Simulation summary

SrCaNb2O6 in #31, +2.25% uniaxial strain along [010] / PET-OMat-S (machine-learned potential) / energy relative to the unstrained cell 3.162 meV/atom / uniaxial stress, positive in tension 3.459 GPa
Cs2KRbMg2Cd2Sb4 in #42, +2.4% uniaxial strain along [100] / DFT-PBEsol / energy relative to the unstrained cell 2.564 meV/atom / uniaxial stress, positive in tension 0.986 GPa
Cu2ZnSnSe2Te2 in #5, +1.5% uniaxial strain along [001] / DFT-r2SCAN / energy relative to the unstrained cell 0.762 meV/atom / uniaxial stress, positive in tension 0.668 GPa
Sc5HfN6 in #12, -1.5% uniaxial strain along [100] / PET-OMAD-S (machine-learned potential) / energy relative to the unstrained cell 3.154 meV/atom / uniaxial stress, positive in tension -6.115 GPa
AgCu8 in P-31m, +0.5% uniaxial strain along [1-100] / EAM (force field) / energy relative to the unstrained cell 0.115 meV/atom / uniaxial stress, positive in tension 0.584 GPa
ordered Si0.5Ge0.5 in #187, -0.75% biaxial strain in the (10-10) plane / GFN1-xTB (tight binding) / energy relative to the unstrained cell 1.241 meV/atom / mean in-plane stress, positive in tension -1.125 GPa
Fe3Ir3Co8 in #65, -1.5% uniaxial strain along [010] / DFT-r2SCAN (remark: doubtful) / energy relative to the unstrained cell 1.200 meV/atom / uniaxial stress, positive in tension -2.074 GPa
PbCd2STe2 in #44, +0.5% biaxial strain in the (001) plane / DFT-PBEsol / energy relative to the unstrained cell 0.141 meV/atom / mean in-plane stress, positive in tension 0.140 GPa
Tl2ZnF4 in #139, -2% biaxial strain in the (001) plane / PET-MAD-S 1.6 (machine-learned potential) / energy relative to the unstrained cell 3.599 meV/atom / mean in-plane stress, positive in tension -1.801 GPa
InPbSb in #186, +3% biaxial strain in the (0001) plane, other dimensions held / TM / energy relative to the unstrained cell 13.98 meV/atom / mean in-plane stress, positive in tension 2.249 GPa
Fe2Co2Pd3 in #160, +1.6% biaxial strain in the (0001) plane / EAM (force field) / energy relative to the unstrained cell 6.216 meV/atom / mean in-plane stress, positive in tension 4.619 GPa
Cd3In in #221, +1.6% biaxial strain in the (001) plane / DFT-PBEsol (remark: doubtful) / energy relative to the unstrained cell 1.977 meV/atom
CuAu-ordered Ga2PAs in P-4m2, +2% biaxial strain in the (001) plane, other dimensions held / PET-OMat-S (machine-learned potential) / energy relative to the unstrained cell 8.055 meV/atom / mean in-plane stress, positive in tension 2.794 GPa
Cs2SnGeI6 in R3m, -2% uniaxial strain along [11-20] / PET-MAD-S 1.6 (machine-learned potential) (remark: doubtful: the cells may differ in a second way, such as a distortion that only some of them made, so their differences needn't come from the stated change) / energy relative to the unstrained cell -2.532 meV/atom / uniaxial stress, positive in tension -0.280 GPa
SiGe3N4O2 in #1, +4.5% biaxial strain in the (001) plane / DFT-HSE06 (remark: doubtful: two programs disagree under PBEsol) / energy relative to the unstrained cell 41.20 meV/atom
NiCu6 in C2/m, +1.5% uniaxial strain along [010] / MEAM (force field) / energy relative to the unstrained cell 1.173 meV/atom / uniaxial stress, positive in tension 2.079 GPa
Sc3P2Bi in #194, -3% uniaxial strain along [0001] / DFT-r2SCAN / energy relative to the unstrained cell 6.465 meV/atom / uniaxial stress, positive in tension -3.043 GPa
rock-salt titanium monocarbide in #225, +1% uniaxial strain along [110], other dimensions held / PET-OMAD-S (machine-learned potential) / energy relative to the unstrained cell 1.393 meV/atom / uniaxial stress, positive in tension 4.512 GPa
Sn3GeO8 in Immm, -2.4% biaxial strain in the (001) plane, other dimensions held / MACE-MPA-0 (machine-learned potential) / energy relative to the unstrained cell 24.19 meV/atom / mean in-plane stress, positive in tension -14.57 GPa
PbSnO3 (lead metastannate) in #140, -0.75% biaxial strain in the (001) plane / DFT-PBEsol / energy relative to the unstrained cell 1.293 meV/atom / mean in-plane stress, positive in tension -1.913 GPa
TaAs (tantalum monoarsenide) in #109, +1% uniaxial strain along [100] / DFT-HSE06 / energy relative to the unstrained cell 1.191 meV/atom / uniaxial stress, positive in tension 2.154 GPa
Sr3Ga2Cu2O5Se2 in #139, +1% uniaxial strain along [100] / DFT-PBEsol / energy relative to the unstrained cell 0.416 meV/atom / uniaxial stress, positive in tension 0.966 GPa
InGa7Te2Se6 in P3m1, +0.8% biaxial strain in the (0001) plane / PET-OMat-S+D3(BJ) (machine-learned potential) / energy relative to the unstrained cell 0.953 meV/atom / mean in-plane stress, positive in tension 0.714 GPa
AgCu3 in #12, +2.4% biaxial strain in the (001) plane / EAM (force field) / energy relative to the unstrained cell 6.316 meV/atom / mean in-plane stress, positive in tension 2.877 GPa
Ni5AgIn9 in #157, +2% biaxial strain in the (0001) plane, other dimensions held / MACE-MPA-0 (machine-learned potential) / energy relative to the unstrained cell 8.299 meV/atom / mean in-plane stress, positive in tension 3.297 GPa
γ-zirconium monohydride, +1.6% biaxial strain in the (001) plane, other dimensions held / DFT-r2SCAN / energy relative to the unstrained cell 5.055 meV/atom / mean in-plane stress, positive in tension 3.938 GPa
AgCuHgSnTe4 in #82, -3% uniaxial strain along [100] / BEEF-vdW / energy relative to the unstrained cell 2.202 meV/atom / uniaxial stress, positive in tension -0.647 GPa
HfNi2Ru4Zn in #38, -0.75% biaxial strain in the (001) plane / PET-OMAD-S (machine-learned potential) / energy relative to the unstrained cell 1.693 meV/atom / mean in-plane stress, positive in tension -2.750 GPa
ordered GaTe0.375Se0.625 in #156, +4.5% biaxial strain in the (0001) plane, other dimensions held / PET-MAD-S 1.6+D3(BJ) (machine-learned potential) / energy relative to the unstrained cell 33.27 meV/atom / mean in-plane stress, positive in tension 4.059 GPa
TiSi2O6 in #5, +1.8% shear strain between [001] and [010] / rigid-ion Morse (force field) / energy relative to the unstrained cell 0.416 meV/atom / shear stress 0.507 GPa
Ca2CrP3 in #2, -3% biaxial strain in the (001) plane / PET-OMAD-S (machine-learned potential) / energy relative to the unstrained cell 8.965 meV/atom / mean in-plane stress, positive in tension -2.780 GPa
Cd2Hg2STe3 in #156, +0.5% biaxial strain in the (0001) plane / SevenNet-0 (machine-learned potential) / energy relative to the unstrained cell 0.270 meV/atom / mean in-plane stress, positive in tension 0.254 GPa